Calculated properties

Within one-shot HSE06 on r2SCAN+rVV10 orbitals and geometries, an unsupported 4-cation-layer HfO2 (100) slab cleaved from the centrosymmetric orthorhombic Pbcn phase (indexed on a 4.9 × 5.7 × 5.2 Å cell, bare) (remark: not checked against measurements) is found to have an E_surf (mean of both faces) of 1.9 J/m², an energy above the bulk monoclinic (P21/c) polymorph of 967.5 meV per cation and an energy of the parent bulk crystal relative to the bulk monoclinic (P21/c) phase of 65.4 meV per cation.

Within HSE06 on r2SCAN+rVV10 geometries, a free-standing ZrO2 slab (parent phase: antipolar orthorhombic Pbca, orientation: (100), cation layers: 6) (indexed on a 10.1 × 5.3 × 5.1 Å cell, with 2 HCl taken up on each face per 27 Å² cell) (remark: not checked against measurements) is found to have an E_surf (mean of both faces, relative to the crystal and free HCl at 0 K) of -0.2 J/m², an E_form from bulk monoclinic P21/c and free molecular HCl at 0 K of 5.9 meV per cation, an energy of the parent bulk crystal relative to the bulk monoclinic (P21/c) phase of 55.1 meV per cation and an adsorption energy per HCl relative to the bare film (negative if favorable) of -1.611 eV.

Within r2SCAN+rVV10, a free-standing (101) film of 5 cation layers cut from tetragonal (P42/nmc) Hf0.5Zr0.5O2 (indexed on a 3.6 × 3.6 × 5.2 Å cell, Hf and Zr in alternate planes, with 2 × (O replaced by 2 F) on each face per 45 Å² cell) (remark: not checked against measurements) is found to have an E_surf (mean of both faces, relative to the crystal and free HF and H2O at 0 K) of -0.1 J/m², an E_rel w.r.t. bulk monoclinic P21/c, HF(g) and H2O(g) at 0 K of 62.9 meV per cation, an energy of the parent bulk crystal relative to the bulk monoclinic (P21/c) phase of 94.9 meV per cation, a surface reaction energy for HF on the bare film, per O swapped for 2 F with H2O eliminated (negative if downhill) of -2.281 eV, an absolute value of the vacuum-level discontinuity across the film of 0.04 eV and a change in ionization potential relative to the bare film (from the bulk VBM, averaged over both surfaces) of 1.53 eV.